{"formula": "Cs2CrI4", "sg": "#123", "xc": "r²SCAN+rVV10", "formation energy [eV per atom]": -1.24}
{"formula": "MgBe2H6", "sg": "P-1", "xc": "r2SCAN meta-GGA", "density [g/cm³]": 1.00, "cohesive energy [eV/atom]": 2.72}
{"formula": "Rb2BaCaBr6", "sg": "#225", "xc": "HSE06 hybrid DFT", "theoretical least direct gap [eV]": 5.05}
{"formula": "Li5Cr8Mo3O19", "sg": "#1", "xc": "PBE0", "theoretical least direct gap [eV]": 3.74, "density [g/cm³]": 5.11}
{"formula": "LaBiS3", "sg": "#62", "xc": "DFT (PBE)", "theoretical band gap [eV]": 1.57}
{"formula": "Na4Ni3InO8", "sg": "#12", "xc": "r2SCAN meta-GGA", "theoretical band gap [eV]": 0.00}
{"formula": "LaPtGa", "sg": "P-62m", "xc": "r2SCAN meta-GGA", "magnetic moment [μB per atom]": 0.00}
{"formula": "NaCdI3", "sg": "#69", "xc": "HSE06 hybrid DFT", "magnetic moment [μB per atom]": 0.00}